Simulation summary

- In<sub>3</sub>PdNi<sub>2</sub>Ca<sub>6</sub> (space group Cmmm, no. 65): DFT-r2SCAN mean distance from Ni to its 8 nearest neighbours 3.003 Å
- Fe6Co2NiSi3 (space group Imm2): DFT-r2SCAN mean distance from Ni to its 8 nearest neighbours 2.441 Å
- RhNi<sub>3</sub>Mn<sub>2</sub>Sc<sub>2</sub> (space group Fmmm, no. 69): DFT-r2SCAN mean distance from Ni to its 8 nearest neighbours 2.653 Å